First-principles data

Task: estimate the r2SCAN+rVV10 with HSE06 band edges result for antisite Sb on the Al sublattice (Sb_Al) in Sr3AlSb3 (Cmce) (in the growth that favours it most).
Answer: midgap formation energy 1.49 eV